Computed values

Q: What does r2SCAN+rVV10 give for polar α-In₂Se₃-type monolayer Al₂Se₃ covered with a monolayer of BN (√7×√7 on √3×√3 cells, rotated by 11°, the polar layer strained to fit) (remark: not checked against measurements)?
A: The biaxial strain of the α-In2Se3-type Al2Se3 layer is 1.8 %, the magnitude of the electrostatic potential step across a lone α-In2Se3-type Al2Se3 layer on this lattice is 1.890 V and the biaxial strain of the BN layer is 0.00 %.